When the gas-phase dissociative electron attachment e⁻ + Hf(MeCp) → Hf + MeCp⁻ is calculated with PBE0-D3(BJ)//ωB97X-D3(BJ) (remark: not checked against measurements; an atom's spin-orbit lowering may be too small), the 0 K thermochemical limit for the reaction is 2.67 eV. When the reaction Mo(NH3)Br2* → Mo(NH3)Br* + Br* on Mo/N-terminated β-Mo2N(001) is calculated with harmonic transition-state theory on rev-vdW-DF2 (remark: this method missed its lab check on barriers), the log10 of the forward rate coefficient in s⁻¹ at 200 °C is 7.2, the log10 of the forward rate coefficient in s⁻¹ at 300 °C is 8.2, the log10 of the forward rate coefficient in s⁻¹ at 400 °C is 8.9 and the base-10 logarithm of the per-site reverse rate constant in s⁻¹ at 300 °C and unit coverages is 7.6. When an In atom (neighbours O at 2.09, 2.13 and 2.15 Å; H at 2.02 Å; nearest metal Zn at 2.96 Å; 1.73 Å from the defect) with the most spin in its sphere at an O vacancy holding one H (charge 0; as H on metal; the missing O was bonded to 3 In; nearest metals In at 1.7 Å, Zn at 2.4 Å, In at 2.5 Å, Zn at 2.5 Å and Zn at 3.2 Å) in amorphous In-Zn oxide (In:Zn = 2:1) is calculated with HSE06 on r2SCAN geometries (remark: not checked against measurements; a learned potential made the glass; the structure isn't a minimum in HSE06; it may ionize in a larger cell; this method's Ga and In couplings were 30 to 70% too small in two measured radicals; the isotropic part lacks core polarization; this form is never the stable one in HSE06), the isotropic hyperfine interaction with the indium-115 nucleus is 3493 MHz, the ¹¹⁵In hyperfine coupling tensor principal component (smallest in magnitude) is 3375 MHz, the ¹¹⁵In hyperfine coupling tensor principal component (intermediate in magnitude) is 3385 MHz and the A_max(¹¹⁵In) (hyperfine principal value of largest magnitude) is 3719 MHz. When H2SO4-mediated water attack that cleaves the Si–O bond of Si(CH3)(OH)2-OSiH3 (a molecular model of a low-κ organosilicate) in aqueous solution (3 extra explicit H2O, [preassociated etchant] = 1 M, associative mechanism) is calculated with ωB97M-V/SMD//B3LYP-D4 (remark: this method missed its lab check; the change with temperature is unreliable), the free energy of activation ΔG_act (80 °C, max. rise from reactants or any prior minimum) is 86.8 kJ/mol, the log₁₀(k_TST/s⁻¹) per bond (80 °C, [preassociated etchant] = 1 M) is 0.0, the free energy of activation ΔG_act (160 °C, max. rise from reactants or any prior minimum) is 101.9 kJ/mol and the log₁₀(k_TST/s⁻¹) per bond (160 °C, [preassociated etchant] = 1 M) is 0.7.